Calculated properties

| Compound | Space group | Method | Result |
|---|---|---|---|
| orthorhombic AlOF (aluminum oxyfluoride) | Pmn21, #31 | r2SCAN | shear elastic modulus 67.5 GPa; tensile modulus 176 GPa |
| GaSe (dopant: Zn, doping density: 10^17.5/cm³, growth: 900 °C at anion share 1) | - | HSE06 defect energies in mass action | log10 of the hole concentration in cm⁻³ 15.96; thermodynamic supersaturation -0.115 eV |